Computed values

Task: estimate the HSE06 on r²SCAN geometries result for a Zn atom (bonded to 4 O; 3.53 Å from the defect) at interstitial H (charge -1; as H on metal; nearest metals In at 1.8 Å, Zn at 2.7 Å, In at 2.8 Å, Zn at 2.9 Å and Zn at 2.9 Å) in amorphous In-Zn-O with In:Zn = 1:5 (remark: such values missed their lab check; a learned potential made the glass; usually not the lowest form at this charge; includes a lasting rearrangement of the glass).
Answer: quadrupole coupling C_Q of ⁶⁷Zn 11.0 MHz

Task: estimate the DD-RSH-CAM result for scandium substituting for magnesium in cubic ordered Mg0.75Cd0.25Te (P-43m) (atomically ordered alloy) (remark: this method missed its lab check on levels).
Answer: emission width at 300 K (hole capture at charge 0) 0.31 eV

Q: What does LAK on r²SCAN geometries give for a Zn atom (bonded to 4 O; to 5 O without the defect; 3.69 Å from the defect) at an O vacancy with one H 3.0 Å away (charge -1; as H on metal; the missing O was bonded to 1 In and 3 Zn; the metals nearest to the vacant site are Zn at 1.4 Å, Zn at 1.5 Å, In at 2.1 Å, Zn at 2.5 Å and Zn at 3.2 Å) in amorphous In-Zn-O with In:Zn = 1:3 (remark: such values missed their lab check; a learned potential made the glass; it may ionize in a larger cell; metals trap two of the electrons, and in HSE06 such forms are almost never as stable as charge +1)?
A: The quadrupole coupling C_Q of ⁶⁷Zn is 33.2 MHz.

Q: What does r2SCAN meta-GGA give for Sc at the Σ3 (110) twist grain boundary in bcc Mo (substituting on the most open Mo site, one solute atom per 0.84 nm²) (remark: this method missed its lab check)?
A: The segregation energy from a substitutional site in bulk Mo (negative if bound) is 0.12 eV.

Q: What does rev-vdW-DF2 give for the band of the C-H stretch of CH3 bonded to N (the higher in wavenumber of 2 such; one mode per cell) at the reacting site after the step Zr-O-H* + Hf(NMe2)4 → Zr-O-Hf(NMe2)3* + HNMe2 (earlier: ZrCl4 binds at O-H and loses Cl as HCl, then H2O replaces the grafted group's Cl with OH, releasing HCl (three times)) on hydroxylated (101) face of α-cristobalite SiO2 with 4.9 OH nm⁻² present as single silanols (1.6 nm² supercell) (remark: the product may have lower forms)?
A: The mean length of the stretching bonds is 1.106 Å.

Q: What does HISS give for a vacant arsenic site adjacent to nitrogen substituting for arsenic in GaAs (total magnetic moment 0 μB for q = +3 and 1 μB for q = +2) (remark: one charge is never the lowest (negative U))?
A: The mass-weighted displacement ΔQ between the charge states (+3/+2) is 4.53 amu^½ Å and the largest displacement of an atom between the charge states (+3/+2) is 0.32 Å.

Task: estimate the RPBE//rev-vdW-DF2 result for SiCl2N(C(CH3)(NCH(CH3)2))(CH(CH3)2) adsorbed on Ni/Si-terminated NiSi(010) (axes b < a < c) (remark: the same calculation in rev-vdW-DF2 missed its lab check; may include a sideways shift of the top layer, which this method favours).
Answer: formation energy (against CH4(g), NH3(g), SiH4(g), HCl(g) and H2(g)) 7.14 eV

Task: estimate the ωB97M-V//r²SCAN+rVV10 result for MoO2Cl2 on the AlN(0001) surface with three F atoms per four top-layer Al (molecular adsorbate, areal density 1.00 nm⁻²) (remark: not checked against measurements; the slab has an unscreened polarization field; a bond of the surface opens).
Answer: adsorption energy (negative if bound) -2.73 eV

Q: What does GGA-PBEsol give for the band of the scissor of CH2 bonded to C and N (mixed with the antisymmetric deformation of CH3 bonded to C; 2 modes per cell) at the reacting site before the step O-SiH2(NEt2)* + H2O → O-SiH2(OH)* + HNEt2 (earlier: SiH2(NEt2)2 binds at O-H and loses NEt2 as HNEt2) on amorphous InGaZnO4 with 6.9 OH per nm² (1.2 nm² cell) (remark: not checked against measurements; one small patch, and a learned potential made the glass; rough, from few k-points)?
A: The infrared intensity (per cell, summed over both in-plane directions) is 20 km/mol.

Task: estimate the LAK on r²SCAN geometries result for an O atom (bonded to 3 Ga; 2.76 Å from the defect) at interstitial H (charge -1; as H on metal; nearest metals In at 1.8 Å, In at 2.1 Å, Ga at 2.7 Å, In at 3.2 Å and Ga at 3.4 Å) in amorphous In-Ga oxide (In:Ga = 1:1) (remark: such values missed their lab check; a learned potential made the glass; usually not the lowest form at this charge; includes a lasting rearrangement of the glass).
Answer: quadrupole coupling C_Q of ¹⁷O 5.70 MHz

Task: estimate the ωB97M-V//ωB97X-D3(BJ) result for gaseous Mg(SiMe3)Cl (name: chloro(trimethylsilyl)magnesium).
Answer: Si 3p share of the orbital emptied by vertical ionization 46 %, Mg 3s share of the orbital emptied by vertical ionization 17 %, C 2p share of the orbital emptied by vertical ionization 10 %, H 1s share of the orbital emptied by vertical ionization 9 %, Cl 3p share of the orbital emptied by vertical ionization 7 % and Si 3s share of the orbital emptied by vertical ionization 4 %

Q: What does r²SCAN+rVV10 give for the band of the twist of CH2 bonded to two C (the lower in wavenumber of 2 such; one mode per cell) at the reacting site after the step Ru(chd)(CO)3 → Ru(chd)(CO)2* + CO (chd = 1,3-cyclohexadiene) on (0001)-oriented α-Al2O3 with a hydroxylated surface (15.3 bridging OH sites/nm²) (1.4 nm² supercell) (remark: such values missed their lab check in r2SCAN+rVV10; the product may have lower forms)?
A: The harmonic wavenumber is 1206 cm-1 and the harmonic wavenumber with D in place of H is 926 cm-1.